Formula & Space group & Theory & Average volume per atom [Å^3/atom] \\
\hline
Ni$_9$Zr$_2$Y & P4/mmm & r2SCAN & 13 \\
PdRh$_3$Ba$_2$Sb$_4$ & P$\bar{4}$m2 & r2SCAN & 24 \\
KCdUCl6 & P-31c & r²SCAN+U & 32 \\
Al$_4$MnCa & Pmma & r2SCAN & 18 \\
In$_2$CaTe$_4$ & I$\bar{4}$ & r²SCAN+rVV10 & 36 \\
In$_7$MgBa$_2$ & P$\bar{4}$m2 & r2SCAN & 30 \\
CoTi$_2$Ge$_2$ & C2/m & r2SCAN & 15 \\
Pt$_2$RhCr & I$\bar{4}$m2 & r2SCAN & 14 \\
CuNi2Br6 & P-1 & r²SCAN+U+rVV10 & 24 \\
NaV3F10 & C2/c & r²SCAN+U & 14 \\
ZnAuAgTi & F$\bar{4}$3m & r2SCAN & 16 \\
Li3CeS3 & R-3 & r2SCAN & 21 \\
HgTi(AsO4)2 & C2/m & r2SCAN & 14 \\
KTlPuBr6 & P-31c & r²SCAN+U & 40 \\
CrW$_3$B$_3$ & Cmcm & r2SCAN & 10 \\
LaIrCd & Cmcm & r2SCAN & 24 \\
In$_2$Ag$_2$La$_3$ & C2/m & r2SCAN & 30 \\
α-Sn$_3$Co & - & r2SCAN & 21 \\
K2GeO2 & P-1 & r2SCAN & 20 \\
C20H15AuN2Sn & No. 15 & r²SCAN+rVV10 & 11 \\
C9H9BN6O3 & P63/m & r²SCAN+rVV10 & 10 \\
AuBa$_4$Se$_3$ & Pmmm & r²SCAN+rVV10 & 36 \\
YSrBO$_4$ & P2$_1$/m & r2SCAN & 12 \\
NpTa4O12 & I4/mmm & r2SCAN & 14 \\